{"compound": "aluminum nitride (AlN)", "space_group": "#225", "method": "LDA", "conduction-band effective mass [m_e]": 0.40}